TASK gives CuNa2As in Cmcm a calculated E_g (direct) of 1.524 eV.
PBEsol predicts that AgNaTe in P4/nmm has a calculated E_g (direct) of 0.382 eV.
B3LYP predicts that Al2GaB2N5 in Cm ([001]–[010] shear strain: +3.6%) has a calculated E_g (direct) of 4.968 eV.
HSE06 predicts that HfPb2GeO8 in Pmmm (on the lattice of HfSn2GeO8) has a calculated E_g (direct) of 2.260 eV.